Calculated properties

We ran DFT-PBEsol on Nb2Ir2GaBi (I-42d) and found that its lowest zone-centre optic mode frequency (negative when imaginary) is 80.49 cm-1. When Co₃NiSi₆W₂ (R3m) is calculated with MACE-MPA-0 (machine-learned potential), the lowest zone-centre optic mode frequency (negative when imaginary) is 68.46 cm-1. When L12 Pd₃Ti (-2.4% biaxial strain parallel to (111)) is calculated with DFT-PBEsol, the lowest zone-centre optic mode frequency (negative when imaginary) is 142.4 cm-1. We ran DFT-PBEsol on chalcopyrite LiGaTe2 (I-42d) and found that its lowest zone-centre optic mode frequency (negative when imaginary) is 41.82 cm-1, its one-third of the trace of the high-frequency dielectric tensor is 7.576 and its orientationally averaged refractive index in the long-wavelength limit is 2.752.